Computed values

Si-doped tetragonal HfO$_{2}$ (P42/nmc) with 6.25% of the cation sites substituted, in-plane cell vectors of the polar phase's (001) plane scaled by +3% biaxial strain, own orientation of lowest energy, one special quasi-random Hf$_{30}$Si$_{2}$O$_{64}$ cell
functional: HSE06 on r²SCAN+rVV10 geometries
remark: the same calculation in r2SCAN+rVV10 missed its lab check; the tetragonal cell is distorted, and is tetragonal only on average
energy relative to the monoclinic film: 62.9 meV per formula unit

antipolar orthorhombic (Pbca) Hf$_{0.5}$Zr$_{0.5}$O$_{2}$ doped with 6.25 cat.% Si, in-plane cell vectors of the polar phase's (111) plane scaled by +2% biaxial strain, own orientation of lowest energy, one special quasi-random Hf$_{15}$Zr$_{15}$Si$_{2}$O$_{64}$ cell
functional: r²SCAN+rVV10
remark: not checked against measurements
energy relative to the monoclinic film: 38.0 meV per formula unit

polar orthorhombic (Pca21) ZrO2 with Si on 6.25% of the cation sites, clamped to the polar phase's (001) plane at +1% biaxial strain, in its own lowest orientation, one quasi-random Zr30Si2O64 cell
functional: DFT-LDA
remark: not checked against measurements; the best-oriented polar phase is strongly distorted
energy relative to the monoclinic film: 32.1 meV per formula unit

polar o-Hf$_{0.5}$Zr$_{0.5}$O$_{2}$ with 6.25% of the cations replaced by Al and 1.56% of the O sites left vacant as compensation, in-plane cell vectors of the polar phase's (001) plane scaled by +3% biaxial strain, own orientation of lowest energy, one special quasi-random Hf$_{15}$Zr$_{15}$Al$_{2}$O$_{63}$ cell
functional: GGA-PBEsol
remark: not checked against measurements
energy relative to the monoclinic film: 85.5 meV per formula unit

Hf$_{0.5}$Zr$_{0.5}$O$_{2}$ in the tetragonal P42/nmc structure with Ga replacing 6.25% of the cations, charge-balanced by vacancies on 1.56% of the O sites, in-plane cell vectors of the polar phase's (111) plane scaled by -2% biaxial strain, own orientation of lowest energy, one special quasi-random Hf$_{15}$Zr$_{15}$Ga$_{2}$O$_{63}$ cell
functional: r²SCAN
remark: the same calculation in r2SCAN+rVV10 missed its lab check; the monoclinic phase is strongly distorted; the tetragonal cell is distorted, and is tetragonal only on average
energy relative to the monoclinic film: -8.1 meV per formula unit

antipolar orthorhombic (Pbca) HfO2 with Al on 6.25% of the cation sites and compensating vacancies on 1.56% of the O sites, clamped to the polar phase's (111) plane at +3% biaxial strain, in its own lowest orientation, one quasi-random Hf30Al2O63 cell
functional: GGA-PBEsol
remark: not checked against measurements
energy relative to the monoclinic film: 54.9 meV per formula unit

polar orthorhombic (Pca21) HfO2 with Ti on 6.25% of the cation sites, clamped to the polar phase's (001) plane at +3% biaxial strain, in its own lowest orientation, one quasi-random Hf30Ti2O64 cell
functional: r²SCAN
remark: not checked against measurements
energy relative to the monoclinic film: 93.4 meV per formula unit

antipolar Pbca phase of ZrO$_{2}$ with Al substituted on 6.25% of the cation sites and 1.56% of the O sites vacant for charge compensation, in-plane cell vectors of the polar phase's (001) plane scaled by +3% biaxial strain, own orientation of lowest energy, one special quasi-random Zr$_{30}$Al$_{2}$O$_{63}$ cell
functional: r²SCAN
remark: not checked against measurements
energy relative to the monoclinic film: 116.1 meV per formula unit